Simulation summary

| Compound | Symmetry | Theory | Formation energy from the elements [eV per atom] |
|---|---|---|---|
| Pt2B | P6_3/mmc, No. 194 | optPBE-vdW | -0.15 |
| HgI2Cl | P1, No. 1 | r2SCAN+D3(BJ) | -0.60 |